Hf2N2ICl [Pmmn]; r2SCAN+D4; volume per atom 22 Å³ per atom
orthorhombic CsCaHfF$_{7}$ [Imma, orthorhombic]; r2SCAN; ρ 4.61 g/cc; energy relative to competing phases 78 meV per atom; atomization energy per atom 5.44 eV per atom